DFT results

| Crystal | Space group | System | experimental value | Theory | Remark | Result |
|---|---|---|---|---|---|---|
| BaMg2P2 | P-3m1 | (10-12)-oriented surface | - | DFT-r2SCAN | - | surface energy σ 0.7 J m⁻² |
| Cu2MgSiTeSe3 | Cm | - | - | DFT-r2SCAN | - | κ_ph,a (300 K, r2SCAN BTE) 4.21 W/m-K; lattice thermal cond. κ_latt ∥ b (T = 300 K, r2SCAN, Boltzmann eq.) 4.72 W/m-K; lattice thermal conductivity along the c axis at 300 K (BTE, r2SCAN) 4.08 W/m-K; phonon mean free path at 50% cumulative lattice thermal conductivity at 300 K (BTE, r2SCAN) 142.6 nm; isotropic average of the lattice thermal conductivity tensor at 300 K without isotopic disorder (phonon Boltzmann equation, r2SCAN meta-GGA) 4.39 W/m-K; proportion of the scattering of heat-conducting phonons due to four-phonon processes at 300 K with the r²SCAN meta-GGA 14.5 % |
| HgIn2S4 (mercury indium sulfide) | Fd-3m | (110)-oriented surface | - | r2SCAN+rVV10 | may be polar | surface energy σ 0.6 J m⁻² |
| Nb5InC2 | Immm | (010)-oriented surface | - | DFT-r2SCAN | - | work function 3.5 eV |
| Ho4BS3 | Cmmm | (010)-oriented surface | - | DFT-r2SCAN | - | surface energy σ 0.9 J m⁻² |
| calcium ferrite-type CaAl2O4 | Pnma | (101)-oriented surface | - | DFT-r2SCAN | - | surface energy σ 1.7 J m⁻² |
| Sc4Zn3Ga | R-3m | - | - | DFT-r2SCAN | - | modulus of rigidity (G) 52 GPa; elastic modulus 128 GPa |
| SrAlTaO5 | C2/c | - | - | Boltzmann equation in r2SCAN | - | coherence fraction κ_C/(κ_P + κ_C) at 300 K from r2SCAN BTE calculations 9.29 %; κ_ph anisotropy ratio (max/min, 300 K, r2SCAN-BTE) 1.89; lowest directional κ_L at 300 K (r2SCAN) 3.13 W/m-K; r2SCAN BTE mode-averaged phonon linewidth normalized by frequency at 300 K 2.29 %; orientation-averaged phonon thermal conductivity at 300 K from r²SCAN Boltzmann transport calculations 4.38 W/m-K |
| La4BiTe7 | P-42m | (201) surface | - | r2SCAN+rVV10 | - | work function 4.0 eV |
| Sb2TeI | R-3m | (0001) surface | - | r2SCAN+rVV10 | - | VBM depth below vacuum 4.3 eV |
| bixbyite In2O3 | Ia-3 | - | density = 7.18 g/cm³ (cubic, 298 K), cohesive energy = 2152 kJ/mol (cubic, atomization energy at 0 K) | r2SCAN+rVV10 | - | density 7.10 g/cm³; energy relative to competing phases -530 meV per atom; cohesive energy 4.68 eV/atom |
| NiCu3 | Pm-3m | - | - | r2SCAN with the coupling to phonons | - | Sommerfeld coefficient γ (r2SCAN, SOC-corrected where applicable) 4.81 mJ/(mol K²) |
| luzonite-type InGa3P4 | P-43m | (110) surface | - | r2SCAN+rVV10 | - | surface energy σ 1.0 J m⁻² |
| BeSnP2 | I-42d | (213) surface | - | r2SCAN+rVV10 | may be polar | surface energy σ 1.2 J m⁻² |
| CaMgF4 | C2/c | - | - | DFT-r2SCAN | - | static dielectric constant κ 7 |
| Ca2HfO4 | Pbam | - | - | r2SCAN, at 300 K with vibrations | - | r2SCAN volume at 300 K including vibrational effects 13.27 A^3/atom |
| MgIn2N2 | R-3m | - | - | DFT-r2SCAN | - | atomic volume 15 A^3/atom |
| ordered Ba0.5Sr0.5O | R-3m | - | - | vdW-DF3-opt2 | - | atomic volume 19 A^3/atom |
| Ti3Ag2 | I4/mmm | - | - | DFT-r2SCAN | - | rms electron velocity at the Fermi level 2.17 10⁵ m/s; ω_p,a 2.47 eV; intraband plasma frequency for b-axis polarisation 2.47 eV; Drude plasma frequency for E ∥ c 1.90 eV |
| arsenopyrite-type RuSbTe | P21/c | - | density = 8.87 g/cm³ (arsenopyrite type, 298 K, X-ray density) | DFT-r2SCAN | - | density 8.64 g/cm³; energy relative to competing phases -37 meV per atom; cohesive energy 4.08 eV/atom |
| ScPtGe | Pnma | - | - | r2SCAN+rVV10 | - | modulus of rigidity (G) 56 GPa; elastic modulus 149 GPa |
| Mg2PbSiP4 | I-4 | - | - | Boltzmann equation in r2SCAN | - | coherence fraction κ_C/(κ_P + κ_C) at 300 K from r2SCAN BTE calculations 0.74 %; κ_ph anisotropy ratio (max/min, 300 K, r2SCAN-BTE) 1.12; r2SCAN BTE phonon thermal conductivity κ_ph in the direction of poorest heat conduction at 300 K 11.59 W/m-K; r2SCAN BTE mode-averaged phonon linewidth normalized by frequency at 300 K 0.69 %; avg. lattice thermal conductivity (LTC) at 300 K with the r2SCAN meta-GGA 12.5 W/m-K |
| SrPd4Al8 | I4/mmm | - | - | linear response in r2SCAN | - | electron-phonon coupling constant λ 0.26 |
| stillwellite-type lanthanum borogermanate | P31 | - | - | DFT-r2SCAN | - | κ_ph,a (300 K, r2SCAN BTE) 2.66 W/m-K; lattice thermal cond. κ_latt ∥ b (T = 300 K, r2SCAN, Boltzmann eq.) 2.66 W/m-K; lattice thermal conductivity along the c axis at 300 K (BTE, r2SCAN) 4.84 W/m-K; phonon mean free path at 50% cumulative lattice thermal conductivity at 300 K (BTE, r2SCAN) 30.1 nm; isotropic average of the lattice thermal conductivity tensor at 300 K without isotopic disorder (phonon Boltzmann equation, r2SCAN meta-GGA) 3.42 W/m-K; four-phonon scattering fraction for heat-carrying modes at 300 K from the Boltzmann transport equation with r2SCAN 8.9 % |